First-principles data

| formula | symmetry | case | theory | remark | result |
|---|---|---|---|---|---|
| CaZnBi2 | I4/mmm, No. 139 | - | r²SCAN, for the best-conducting or the mean polarisation | above a zero of ε1 at 1.55 eV that is too damped to count | lowest plasmon energy for the most conductive or the average polarisation 13.52 eV |
| D019 Ni3In | - | - | r²SCAN, for the best-conducting or the mean polarisation | above a zero of ε1 at 3.34 eV that is too damped to count | lowest plasmon energy for the most conductive or the average polarisation 13.23 eV |
| Ni6Zn2C | P4/mmm, No. 123 | - | r²SCAN, for the best-conducting or the mean polarisation | above a zero of ε1 at 0.21 eV that is too damped to count | lowest plasmon energy for the most conductive or the average polarisation 15.09 eV |
| Sn5SbTe4 | I4/mmm, No. 139 | - | r²SCAN, for the best-conducting or the mean polarisation | above a zero of ε1 at 0.39 eV that is too damped to count | lowest plasmon energy for the most conductive or the average polarisation 14.82 eV |
| Mg6GaGe2 | P-62m, No. 189 | wavelength: 1240, thickness: 10 | r²SCAN+rVV10, for the best-conducting or the mean polarisation | above a zero of ε1 at 1.27 eV that is too damped to count | lowest plasmon energy for the most conductive or the average polarisation 13.59 eV |
| ZrTi2O | Cmmm | - | r²SCAN, for the best-conducting or the mean polarisation | above a zero of ε1 at 0.63 eV that is too damped to count | lowest plasmon energy for the most conductive or the average polarisation 8.37 eV |
| LiCu3Ge | P2_1/m, No. 11 | - | r²SCAN, for the best-conducting or the mean polarisation | above a zero of ε1 at 2.42 eV that is too damped to count | lowest plasmon energy for the most conductive or the average polarisation 14.92 eV |
| orthorhombic thulium barium copper oxide | - | - | r²SCAN, for the best-conducting or the mean polarisation | above a zero of ε1 at 0.91 eV that is too damped to count | lowest plasmon energy for the most conductive or the average polarisation 19.37 eV |
| Zr8N5 | P-4m2 | - | r²SCAN, for the best-conducting or the mean polarisation | above a zero of ε1 at 3.96 eV that is too damped to count | lowest plasmon energy for the most conductive or the average polarisation 15.14 eV |
| YCoGa3Ge | I4mm, No. 107 | - | r²SCAN, for the best-conducting or the mean polarisation | above a zero of ε1 at 1.08 eV that is too damped to count | lowest plasmon energy for the most conductive or the average polarisation 15.16 eV |
| Pr2Ga | Pnma, No. 62 | - | r²SCAN, for the best-conducting or the mean polarisation | above a zero of ε1 at 0.67 eV that is too damped to count | lowest plasmon energy for the most conductive or the average polarisation 12.48 eV |
| SrLaTe2 | P-3m1 | - | r²SCAN+rVV10, for the best-conducting or the mean polarisation | - | lowest plasmon energy for the most conductive or the average polarisation 1.36 eV |
| Sc6Sn2O | Fm-3m, No. 225 | - | r²SCAN, for the best-conducting or the mean polarisation | above a zero of ε1 at 0.32 eV that is too damped to count | lowest plasmon energy for the most conductive or the average polarisation 13.96 eV |
| HfCoGa2 | I4mm, No. 107 | - | r²SCAN, for the best-conducting or the mean polarisation | above a zero of ε1 at 3.51 eV that is too damped to count | lowest plasmon energy for the most conductive or the average polarisation 17.35 eV |
| MnGaAl | P4/nmm, No. 129 | - | r²SCAN, for the best-conducting or the mean polarisation | above a zero of ε1 at 1.22 eV that is too damped to count | lowest plasmon energy for the most conductive or the average polarisation 16.47 eV |
| SrPdIn6 | P4/mmm | - | r²SCAN, for the best-conducting or the mean polarisation | above a zero of ε1 at 1.57 eV that is too damped to count | lowest plasmon energy for the most conductive or the average polarisation 11.21 eV |
| MgNi2Sb | Fm-3m, No. 225 | - | r²SCAN, for the best-conducting or the mean polarisation | - | lowest plasmon energy for the most conductive or the average polarisation 1.29 eV |
| Th2Ru2Pb | Cmmm, No. 65 | - | r²SCAN, for the best-conducting or the mean polarisation | above a zero of ε1 at 1.36 eV that is too damped to count | lowest plasmon energy for the most conductive or the average polarisation 13.40 eV |
| h-ditungsten trinitride | - | - | r²SCAN, for the best-conducting or the mean polarisation | above a zero of ε1 at 1.01 eV that is too damped to count | lowest plasmon energy for the most conductive or the average polarisation 16.07 eV |
| Ca3Zn4Ge4 | Immm, No. 71 | wavelength: 920, thickness: 10 | r²SCAN, for the best-conducting or the mean polarisation | above a zero of ε1 at 0.67 eV that is too damped to count | lowest plasmon energy for the most conductive or the average polarisation 14.56 eV |
| monoclinic UFeGe | - | - | r²SCAN, for the best-conducting or the mean polarisation | - | lowest plasmon energy for the most conductive or the average polarisation 16.22 eV |
| HfW3N4 | Pm-3m, No. 221 | - | r²SCAN, for the best-conducting or the mean polarisation | above a zero of ε1 at 4.96 eV that is too damped to count | lowest plasmon energy for the most conductive or the average polarisation 19.73 eV |
| Mn3Pd7 | C2/m, No. 12 | - | r²SCAN+rVV10, for the best-conducting or the mean polarisation | above a zero of ε1 at 1.80 eV that is too damped to count | lowest plasmon energy for the most conductive or the average polarisation 8.13 eV |
| SmPdGa3 | I-4m2, No. 119 | - | r²SCAN, for the best-conducting or the mean polarisation | above a zero of ε1 at 1.58 eV that is too damped to count | lowest plasmon energy for the most conductive or the average polarisation 14.52 eV |
| Ho5Tl2Sb2 | Cmce, No. 64 | - | r²SCAN, for the best-conducting or the mean polarisation | above a zero of ε1 at 0.46 eV that is too damped to count | lowest plasmon energy for the most conductive or the average polarisation 13.70 eV |
| KSbO3-type La3Ir3O11 | - | - | r²SCAN, for the best-conducting or the mean polarisation | above a zero of ε1 at 0.62 eV that is too damped to count | lowest plasmon energy for the most conductive or the average polarisation 12.06 eV |
| Zr3Al3C5 | P6_3/mmc, No. 194 | wavelength: 555, thickness: 200 | PBEsol, for the best-conducting or the mean polarisation | - | lowest plasmon energy for the most conductive or the average polarisation 0.95 eV; photon energy at which the interband ε_2 reaches 1 for the best-conducting or the mean polarization 0.99 eV |
| Cs2Rb4O | I4/mmm, No. 139 | - | r²SCAN, for the best-conducting or the mean polarisation | - | lowest plasmon energy for the most conductive or the average polarisation 2.50 eV |
| KSrNb2O6 | P4/mmm, No. 123 | - | r²SCAN+rVV10, for the best-conducting or the mean polarisation | - | lowest plasmon energy for the most conductive or the average polarisation 1.83 eV |
| Fe4Ni3 | P-1 | - | r²SCAN, for the best-conducting or the mean polarisation | - | lowest plasmon energy for the most conductive or the average polarisation 11.97 eV |
| vanadium aluminium carbide MAX phase | - | - | r²SCAN, for the best-conducting or the mean polarisation | above a zero of ε1 at 1.59 eV that is too damped to count | lowest plasmon energy for the most conductive or the average polarisation 13.40 eV |
| D8m pentatungsten trisilicide | - | - | r²SCAN, for the best-conducting or the mean polarisation | above a zero of ε1 at 0.58 eV that is too damped to count | lowest plasmon energy for the most conductive or the average polarisation 23.79 eV |